Simulation summary

When a slab model of the (100) surface of Co3Si (ca. 8 Å thick, outermost cobalt exchanged for nickel) is calculated with PBEsol, the mean distance to the nearest neighbour is 2.399 Å, the height between the outermost atoms is 5.980 Å and the distance from a replaced site to the nearest atom of the rest of the film is 2.400 Å.
We ran HSE06 on the Ba4OP2 (110) surface (Cmce) (9.7 Å thick film) and found that its mean distance to the nearest neighbour is 2.783 Å, its distance between the film's outermost nuclei is 9.036 Å and its shortest distance between two atoms is 2.513 Å.
When the Hf2N3V (10-10) surface (P-3m1) (8.1 Å thick film) is calculated with r2SCAN (remark: doubtful), the mean distance to the nearest neighbour is 2.050 Å, the distance between the film's outermost nuclei is 7.005 Å and the shortest distance between two atoms is 1.851 Å.
When the PbSr2 (001) surface (Pnma) (10.1 Å thick film) is calculated with r2SCAN, the mean distance to the nearest neighbour is 3.354 Å, the distance between the film's outermost nuclei is 8.313 Å and the shortest distance between two atoms is 3.328 Å.
We ran HSE06 on the (110) surface of MgVO3 (Cmcm) (18.6 Å film) and found that its mean distance to the nearest neighbour is 1.795 Å, its distance between the film's outermost nuclei is 17.30 Å and its shortest distance between two atoms is 1.631 Å.
We ran r2SCAN on the trigonal barium disilicide (11-20) surface (10.1 Å thick film) and found that its mean distance to the nearest neighbour is 2.735 Å, its distance between the film's outermost nuclei is 8.861 Å and its shortest distance between two atoms is 2.359 Å.
When the (010) surface of CaLaO4 (Cm) (6.0 Å film) is calculated with PBEsol, the mean distance to the nearest neighbour is 1.933 Å, the distance between the film's outermost nuclei is 4.167 Å and the shortest distance between two atoms is 1.349 Å.
When the (10-10) surface of Mg3IrGa3Ge2 (P-62m) (5.9 Å film) is calculated with r2SCAN, the mean distance to the nearest neighbour is 2.616 Å, the distance between the film's outermost nuclei is 4.512 Å and the shortest distance between two atoms is 2.555 Å.
When the CdSe2Sn (110) surface (P4/mmm) (8.7 Å thick film) is calculated with PBEsol, the mean distance to the nearest neighbour is 2.806 Å, the distance between the film's outermost nuclei is 5.866 Å and the shortest distance between two atoms is 2.737 Å.
We ran r2SCAN+D3(BJ) on a sheet of Sn3Se2S4 (P-1) (2 layers) and found that its mean distance to the nearest neighbour is 2.594 Å, its height between the outermost atoms is 9.324 Å and its mean spacing of the layers is 6.103 Å.
We ran r2SCAN on the AlCr2 (10-10) surface (P-3m1) (7.0 Å thick film) (remark: doubtful) and found that its mean distance to the nearest neighbour is 2.243 Å and its shortest distance between two atoms is 2.118 Å.
When the CrTa3 (110) surface (P4/mmm) (8.9 Å thick film) is calculated with r2SCAN, the mean distance to the nearest neighbour is 2.621 Å, the distance between the film's outermost nuclei is 6.516 Å and the shortest distance between two atoms is 2.553 Å.